Computed values

Calculations on a Cl atom (bonded to Si of the surface) of reacted ZrCl4 (split into Cl3FZr (with F from the slab, on F) and Cl (on Si)) on Si(100)-(2×1), with one F on each dimer atom (coverage 0.85 per nm²) with PBEsol ΔSCF on r²SCAN+rVV10 geometries (remark: its lab check passed, but had no case like this; other products may be lower) yield a BE(Cl 2p3/2) relative to E_vac of the surface prior to adsorption (single-line experimental calibration) of 205.02 eV.
With r²SCAN ΔSCF on r²SCAN+rVV10 geometries, we obtain for a Cl atom (in BCl2; bonded to B, and to Hf of the surface) of reacted BCl3 (split into BCl2 (on Hf and O) and Cl (on Hf)) on clean monoclinic HfO2(001) slab (adsorbate coverage of 0.95 per nm²) (remark: its lab check passed, but had no case like this; the surface is metastable, as it has a lower form; other products may be lower) a BE(Cl 2p3/2) relative to E_vac of the surface prior to adsorption (single-line experimental calibration) of 205.20 eV.